[r2SCAN on HSE06 geometries] 3C-carborundum [F4̄3m, cubic], Ag_Si center, 3C polytype, charge -1, spin 1, about C3v symmetry, nucleus: Si with 4 C at 1.82 to 1.89 Å, 1.82 Å from the atom with the most spin, mean of 3 alike (remark: the isotropic part lacks core polarization): Fermi-contact hyperfine coupling a for silicon-29 = 9.48 MHz, axial spin-dipolar term b of the ²⁹Si A-tensor (A∥ = a_iso + 2b) = 0.21 MHz
[DD-PBE0 on HSE06 geometries] diamond cubic elemental silicon, nearest-neighbor Zn_Si–Crᵢ pair, charge 0, spin 2, about Cs symmetry, nucleus: Si with 3 Si at 2.34 to 2.38 Å, 1 Zn at 2.43 Å and 1 Cr at 2.70 Å, 2.7 Å from the atom with the most spin (remark: the isotropic part lacks core polarization): Fermi-contact hyperfine coupling a for silicon-29 = -0.73 MHz, axial spin-dipolar term b of the ²⁹Si A-tensor (A∥ = a_iso + 2b) = -2.47 MHz